Calculated properties

| formula | case | theory | result |
|---|---|---|---|
| the gas-phase silylation RuOF4 + SiHCl3 → RuO(SiCl3)F3 + HF | - | ωB97X-D3(BJ) | bond length r(Ru–F) (reactant 1, reacting bond) 1.83 Å; Ru-F Mayer BO (reacting bond, reactant 1) 0.83; q<sub>Hirshfeld</sub>(Ru) in the first reactant 1.00 e; d(H–Si) of the reacting bond in the second reactant 1.47 Å; Mayer bond order of the reacting H-Si bond in the second reactant 0.94 |
| the gas-phase protolysis RuO(OH)2F2 + H2O → RuO(OH)3F + HF | - | ωB97X-D3(BJ) | bond length r(Ru–F) (reactant 1, reacting bond) 1.87 Å; Ru-F Mayer BO (reacting bond, reactant 1) 0.81; q<sub>Hirshfeld</sub>(Ru) in the first reactant 0.94 e; d(H–O) of the reacting bond in the second reactant 0.96 Å; Mayer bond order of the reacting H-O bond in the second reactant 1.00 |
| protolytic elimination of HF from Ru(CH<sub>3</sub>O)F<sub>4</sub> + CH<sub>3</sub>OH to form Ru(CH<sub>3</sub>O)<sub>2</sub>F<sub>3</sub> in the gas phase | - | ωB97X-D3(BJ) | bond length r(Ru–F) (reactant 1, reacting bond) 1.84 Å; Ru-F Mayer BO (reacting bond, reactant 1) 0.86; q<sub>Hirshfeld</sub>(Ru) in the first reactant 0.96 e; d(H–O) of the reacting bond in the second reactant 0.96 Å; Mayer bond order of the reacting H-O bond in the second reactant 0.98 |
| product complex for the gas-phase protonolysis reaction RuClF4 + HCl → RuCl2F3 + HF | quartet | ωB97X-D3(BJ) | Ru-F bond length (bond that breaks during the reaction) 2.29 Å; bond order (Mayer) of the Ru–F bond broken on going from reactants to products 0.26; H-Cl bond length (bond that breaks during the reaction) 3.95 Å; bond order (Mayer) of the H–Cl bond broken on going from reactants to products 0.00; Ru–Cl separation for the bond created by the reaction 2.20 Å; Mayer bond order of the new Ru–Cl bond made by the reaction 1.16 |